## trigonal Sc$_3$C$_2$F in P-3m1, no. 164, (11-20) surface, film 8.3 angstroms in thickness
DFT (PBEsol) results
electron affinity: 2.99 eV